First-principles data

α-cristobalite SiO2(101) with a single-silanol density of 4.9 nm⁻², reaction La-O-H* + LaCp3 → La-O-La(C5H5)2* + CpH (next cycle's ligand exchange; following O-H* + LaCp3 → O-La(C5H5)2* + CpH and then O-La(C5H5)2* + H2O → O-La(C5H5)(OH)* + CpH and then O-La(C5H5)(OH)* + H2O → O-La(OH)2* + CpH; the grafted La is bonded to two O and two OH of the surface), 1.63 nm² surface cell by r²SCAN+rVV10 (remark: the reference surface relaxed to a lower form; the starting fragment isn't quite the equation's) -> length of the new La-O bond in the product 2.32 Å